Calculations on C8H16O4 (I4) with r²SCAN+rVV10 yield a minimum carbon–hydrogen bond distance d_min of 1.09 Å and a minimum carbon–oxygen bond distance d_min of 1.42 Å.
With r²SCAN+U, we obtain for Tutton's salt Cs2Ni(SO4)2·6H2O a calculated V(∂E_g^dir/∂V) of -5.08 eV, a normalized volume derivative of the magnetic moment, (V/M)(dM/dV) of -0.03 and a bulk modulus B of 28.1 GPa.
With r²SCAN, we obtain for Ge2 Pd5 (#15) an unscreened intraband plasma energy of 3.33 eV, a minimum unscreened plasma energy over polarizations of 2.76 eV, a localised surface plasmon Q factor (−ε_1/ε_2) for 633 nm light of 0.17, a solar absorptance of an opaque sample of 41 %, a visible light transmittance of a 10 nm film of 27 % and a width of the hyperbolic region of 0.00 eV.
Calculations on K3TlFe2Cl9 (Cm) with r²SCAN+U+rVV10 shifted to the HSE06 gap yield a calculated absorption onset energy minus bandgap of 0.39 eV, a threshold energy for direct absorption of 10 per micrometer of 2.13 eV, an absorption coefficient at 589 nm from direct transitions of 8.2 per μm and an ideal solar conversion efficiency of a 0.5 micron thick PV cell without phonon-assisted absorption of 17.8 %.
With r²SCAN+rVV10, we obtain for LiInI2 (Pnma) an energy above the convex hull of 46 meV per atom, an E_coh of 2.69 eV/atom, a mass per unit volume of 4.41 g cm⁻³ and a formation energy per atom including spin-orbit coupling of -0.882 eV/atom.
With r²SCAN + SOC, we obtain for Rb6ICl5 (C2/m) a magnitude of the valence-band spin splitting of 0.00 meV, a k-linear spin-splitting coefficient of the valence band of 0.00 eV Å, a conduction-band spin splitting of 0.00 meV and a spin-splitting strength α in the conduction band of 0.00 eV Å.
Calculations on Au1 La7 Pt4 (#8) with r²SCAN yield a D(E_F) of 0.78 per eV per atom.
Calculations on C1 N2 S3 Sc6 (#12) with r²SCAN yield an electron occupation of the 3d subshell per scandium atom of 1.6, a mean energy of the filled scandium 3d states measured from the Fermi level of -3.58 eV, an electron occupation of the 2p subshell per carbon atom of 3.5, a mean energy of the filled carbon 2p states measured from the Fermi level of -2.69 eV, an electron occupation of the 2p subshell per nitrogen atom of 4.3 and a mean energy of the filled nitrogen 2p states measured from the Fermi level of -4.10 eV.
Calculations on Nb3W2Mo (Cmmm) with r²SCAN yield an electron occupation of the 4d subshell per niobium atom of 4.2, a mean energy of the filled niobium 4d states measured from the Fermi level of -2.12 eV, an electron occupation of the 5d subshell per tungsten atom of 4.9, a mean energy of the filled tungsten 5d states measured from the Fermi level of -2.03 eV, an electron occupation of the 4d subshell per molybdenum atom of 5.3 and a mean energy of the filled molybdenum 4d states measured from the Fermi level of -1.95 eV.
With r²SCAN+rVV10, we obtain for Cu1 Ga1 Se4 Sn1 (#82) a shear modulus of 24.2 GPa, an elastic modulus of 61.1 GPa, a Poisson's ratio of 0.26, a mass per unit volume of 5.49 g cm⁻³, a bulk modulus B of 42.6 GPa and a universal anisotropy of 0.83. In the lab, Cu1 Ga1 Se4 Sn1 (tetragonal) shows a density of 5.42 g/cm³ (calculated from X-ray cell).
Calculations on Ba1 Mn2 O24 Sr7 Ti6 (#38) with r²SCAN+U shifted to the HSE06 gap yield a long-wavelength limit of the optical refractive index n_∞ of 2.29, an optical permittivity ε_opt of 5.25, a real part of the complex refractive index at 589 nm of 2.42, a birefringence Δn at long wavelengths of 0.030, a 589 nm birefringence of 0.070 and a threshold energy for direct absorption of 1 per micrometer of 2.65 eV.
Calculations on Pd12Pt3Ag (P4/mmm) with r²SCAN yield a D(E_F) of 1.31 per eV per atom.